Calculated properties

AuAl$_2$ (Fm$\bar{3}$m, #225), In$_{Au}$ center / r2SCAN meta-GGA (remark: not checked against measurements) / In impurity formation energy, referenced to bulk In and bulk Au: 2.16 eV
perovskite-type BaTiO$_3$ in which lanthanum replaces 2 of the barium atoms and gallium replaces 2 of the titanium atoms in 8 formula units, single SQS, zero stress, space group Cm, pseudocubic a ≤ b ≤ c / DFT (PBEsol) (remark: the same calculation in r2SCAN+rVV10 missed its lab check; the cell is polar, so this may be a frozen ferroelectric's response) / a-axis soft-mode frequency: 65 cm^-1 / frequency of the soft mode polarized along b: 131 cm^-1 / soft TO mode frequency for E ∥ c: 131 cm^-1 / fraction of the a-axis ionic permittivity due to the soft mode: 0.53 / ratio of the soft-mode dielectric strength to the ionic permittivity along b: 0.11 / soft-mode fraction of the ionic dielectric tensor component ε$_{ion}$,cc: 0.11
bare Ru(0001), ordered monolayer of C6H6O (R-OH → RO* + ½ H2, R = phenyl) / BEEF-vdW on rev-vdW-DF2 geometries (remark: not checked against measurements; a small difference, which magnifies errors; at one density or more, a ring has leant over, and binds through its carbons) / incremental reaction energy per added molecule (3.17 → 3.97 nm⁻², negative if exothermic): -2.5 eV / incremental reaction energy per added molecule (3.97 → 4.54 nm⁻², negative if exothermic): 2.7 eV
interstitial O$_2$ molecule in 2:1:3 amorphous In-Ga-Zn oxide (ratio In:Ga:Zn), at a site beside a void where it rests at charge 0 as a triplet O2 molecule, with O bonded to Zn at 2.36 Å, Zn at 2.43 Å, and O bonded to Zn at 2.20 Å, Fermi level at the conduction band minimum, against O2 gas / DD-PBE0 (remark: a learned potential made the glass; not checked against measurements, and a related check on crystals missed; without dispersion; one site in one model) / E$_{form}$, charge state -1: 1.10 eV
2H-MoTe$_2$ (P6$_3$/mmc, #194), Co$_{Mo}$ center / r²SCAN+rVV10 with HSE06 band edges (remark: a further charge may be stable; this method missed its lab check) / highest stable defect charge state: 1 e
(Bi, H) co-doped rutile TiO$_2$ (1 Ti-site Bi and 1 interstitial H in 16 f.u.), minimum-energy configuration among those examined, no residual stress, sp. gr. P1, rutile parent-cell axes (a ≤ b) / PBEsol on r²SCAN+rVV10 geometries (remark: not checked against measurements; the rutile cell can't hold a distortion that may lower it) / average BEC of O along a: -3.01 e / average O Born charge Z* parallel to b: -3.05 e / average Born effective charge of O along the c axis: -3.62 e / average BEC of H along a: 0.77 e / average H Born charge Z* parallel to b: 0.57 e / average Born effective charge of H along the c axis: 0.44 e
gas-phase ion-pair formation e⁻ + ScCp2Br → ScCpBr⁺ + Cp⁻ + e⁻ / B2GP-PLYP-D3(BJ)//ωB97X-D3(BJ) (remark: not checked against measurements) / thermochemical threshold E$_{th}$(0 K): 8.56 eV
GaN, N$_{i}$–Ge$_{Ga}$ center, total magnetization (μB): 2 for q = +2, 1 for q = +1 / r2SCAN meta-GGA (remark: the pair isn't bound at some charges; the carrier changes its orbital on the way; such barriers missed their lab check, and real ones can be far lower) / Marcus barrier for electron capture in charge state +2: 0.30 eV / height of the crossing point above the initial-state minimum in the configuration coordinate diagram, hole capture at q = +1: 0.00 eV / Marcus hole-capture barrier, q = +1: 0.00 eV
HF$_2$⁻-mediated Si–O bond scission in the SiO$_2$ model cluster Si(OH)$_2$F-OSiH$_3$ in water, plus 6 explicit H2O, etchant conc. 1 M, proceeding associatively / r²SCAN-D4/SMD//B3LYP-D4 (remark: this method missed its lab check; the change with temperature is unreliable) / log₁₀(k$_{TST}$/s⁻¹) per bond (80 °C, [etchant] = 1 M): 6.8
Pb$_2$ZrTiO$_6$ (R3m, #160), Nb$_{Pb}$ center, lattice site of multiplicity 3 and Wyckoff letter a, bonded to 9 O, bond lengths averaging 2.77 Å / DD-RSH-CAM (remark: a lower state may be missing; less sure for a partly filled d or f shell) / (3+/2+) CTL above the VBM: 2.56 eV / (3+/2+) CTL below the CBM: 1.86 eV
bare hexagonal La$_2$O$_3$(0001) surface, surface O atom (bonded to 3 La, and to Si of the adsorbate; 0.5 Å above the adsorbate-free surface's top heavy atom) beside reacted SiH2Cl2 (split into ClH2Si (on La and O) and Cl (on La)), adsorption density 0.83 nm⁻² / r²SCAN on r²SCAN+rVV10 geometries (remark: other products may be lower) / ground-state partial charge on O from Bader analysis: -1.57 e
ceria (CeO$_2$), Cr$_{Ce}$ center, growth conditions chosen to minimise the dopant's formation energy, chemical potentials of -4.49 eV (Cr) and -8.97 eV (Ce) referenced to the elements / r²SCAN with HSE06 band edges (remark: not checked against measurements) / formation energy (charge +2, Fermi level at VBM): -1.49 eV / formation energy (charge +1, Fermi level at VBM): 0.56 eV / formation energy (charge 0, Fermi level at VBM): 2.44 eV / energy of defect formation with the Fermi level at the gap centre: 2.14 eV
amorphous GaZnO_x (Ga/Zn = 5/1), O atom (bonded to 3 Ga; 2.55 Å from the defect) at interstitial H (charge -1; as H on metal; nearest metals Ga at 1.7 Å, Ga at 1.8 Å, Ga at 2.8 Å, Ga at 3.0 Å and Ga at 3.6 Å) / LAK on r²SCAN geometries (remark: such values missed their lab check; a learned potential made the glass; usually not the lowest form at this charge; includes a lasting rearrangement of the glass) / C_Q (e²qQ/h) of ¹⁷O: 4.29 MHz
AlN, N$_{i}$–Sc$_{Al}$ center, charge -1, atom: Al with 5 N at 1.88 to 1.93 Å, 1.9 Å from the defect / PBEsol ΔSCF on r²SCAN geometries (remark: such values missed their lab check, which had only other elements) / Al 2p core-level binding energy shift from the defect-free crystal: -0.82 eV
(0001)-oriented β-Si$_3$N$_4$ with 6.0 NH$_2$ and 6.0 NH surface species per nm², band of the N-H stretch of weakly hydrogen-bonded NH bonded to two Si (one mode per cell) at the reacting site after the step N-H* + SiCl4 → N-SiCl3* + HCl, A$_{cell}$ = 1.5 nm² / DFT (PBEsol) (remark: not checked against measurements; the product may have lower forms) / infrared band strength per cell for out-of-plane polarisation: 18 km/mol
CuH adsorbed on Al/Cu-terminated η2-CuAl(001) (axes b < c < a) / rev-vdW-DF2 (remark: this method missed its lab check) / ΔE$_f$ vs. Cu(s) and H$_2$(g): -0.18 eV